First-principles data

Compound; Symmetry; Theory; r2SCAN λep at 0.1 e⁻/atom doping; Allen-Dynes logarithmic average frequency ωln for n-type doping of 0.1 carriers per atom, calculated with r2SCAN [meV]; r2SCAN superconducting transition temperature from anisotropic theory with 0.1 added electrons per atom [K]; Tc at 0.1 e/atom electron doping (r2SCAN) [K]
tetragonal Y2O2Te; I4/mmm; r2SCAN meta-GGA; 0.090; 24.6; 0.0; 0.0
In5SnSb3Te; P1; r2SCAN meta-GGA; 0.93; 3.9; 2.8; 2.7